DFT results

Gd2Ru3Al (space group P6_3/mmc) by r2SCAN => ΔH_f -0.4 eV/atom
Sc6Ni2Al (space group Immm) by r2SCAN => ΔH_f -0.4 eV/atom
KClO4 (perchlorate of potash) (space group F-43m) by HSE06 => ΔH_f -0.6 eV/atom; vs measured: KClO4 (orthorhombic, Pnma): formation enthalpy = -433.5 kJ/mol, or -0.7488 eV/atom (298 K)
corundum-type dititanium trioxide (space group R-3c) by r2SCAN => ΔH_f -3.2 eV/atom; vs measured: formation enthalpy = -1521 kJ/mol (trigonal, 298 K)
chalcopyrite MgSnAs2 by HSEsol => ΔH_f -0.4 eV/atom
BaRuB (space group P4/nmm) by LDA => ΔH_f -0.2 eV/atom
SrY2O4 (strontium yttrate) (space group Cmcm) by r2SCAN => ΔH_f -3.6 eV/atom
Y2IrGa3 (space group Cm) by r2SCAN => ΔH_f -0.8 eV/atom
AgNb2Se4 (space group Pmc2_1) by r²SCAN+rVV10 => ΔH_f -0.8 eV/atom
Er2Si4CN6 (space group P2_1/c) by r2SCAN => ΔH_f -1.4 eV/atom
Zn2HfO4 (space group P4122) by HSE06 => ΔH_f -2.4 eV/atom
olivine cadmium orthogermanate by r2SCAN => ΔH_f -1.6 eV/atom
ZrSiTe (zirconium silicon telluride) (space group P4/nmm) by LDA => ΔH_f -0.9 eV/atom
clinopyroxene calcium magnesium disilicate by HSE06 => ΔH_f -3.0 eV/atom; vs measured: formation enthalpy = -3210.8 kJ/mol (diopside, 298.15 K)
Ni3ZnC (space group Pm-3m) by PBEsol => ΔH_f -0.1 eV/atom
YbHg2 (space group P6/mmm) by r2SCAN => ΔH_f -0.5 eV/atom
TaPtSi (space group Pnma) by r2SCAN => ΔH_f -0.8 eV/atom
Sc3InS6 (space group C2/c) by HSE06 => ΔH_f -1.7 eV/atom
HoFeRu (space group Imma) by r2SCAN => ΔH_f -0.3 eV/atom
Y2Rh3Ga9 (space group Cmcm) by r2SCAN => ΔH_f -0.8 eV/atom
Cd2MoO4(SeO3) (space group P2_1) by r2SCAN => ΔH_f -1.6 eV/atom
MgZnS2 (space group P-4m2) by r²SCANh => ΔH_f -1.3 eV/atom
PdTe5 (space group P-3m1) by r2SCAN => ΔH_f -0.1 eV/atom
BaTe2 (barium ditelluride) (space group I4/mcm) by HSE06 => ΔH_f -1.4 eV/atom
As2OS2 (space group P-1) by r²SCAN+D4 => ΔH_f -0.5 eV/atom
Co4GeB (space group Pnma) by r2SCAN => ΔH_f 0.0 eV/atom
CrN2 (chromium dinitride) (space group P6_3/mmc) by r2SCAN => ΔH_f -0.3 eV/atom
ZnAlPS (space group R3m) by r2SCAN => ΔH_f -0.9 eV/atom
PbSi3Te4 (space group R3m) by r²SCAN+rVV10 => ΔH_f 0.1 eV/atom
Ni3Al7 (space group Im-3m) by PBEsol => ΔH_f -0.5 eV/atom
Li5Cd7 (space group C2/m) by r2SCAN => ΔH_f -0.2 eV/atom
GdMnSi (space group P4/nmm) by r²SCAN+rVV10 => ΔH_f -0.7 eV/atom